First-principles data

According to r²SCAN, the (101) face of LaIr$_{2}$Ga$_{2}$ (No. 129) (remark: on (101), nearest to Ir and La) has a CH$_{4}$ dissociated-state energy with the fragments next to each other (r2SCAN meta-GGA) of 0.01 eV.
According to r²SCAN, the (100) face of Sr$_{5}$N$_{3}$ (No. 12) (remark: on (100), C next to Sr, H to N) has a CH$_{4}$ dissociated-state energy with the fragments next to each other (r2SCAN meta-GGA) of -1.24 eV.
At the r²SCAN level, the (11$\bar{2}$1) face of La$_{3}$OsIr$_{2}$In$_{3}$ (No. 189) (remark: on the OsIn side of (11−21), nearest to Os) shows a CH$_{4}$ dissociated-state energy with the fragments next to each other (r2SCAN meta-GGA) of -0.12 eV.
According to r²SCAN, the (201) face of LaAl$_{4}$C$_{3}$N (No. 12) (remark: on (201), C next to La, H to C) has a CH$_{4}$ dissociated-state energy with the fragments next to each other (r2SCAN meta-GGA) of -0.02 eV.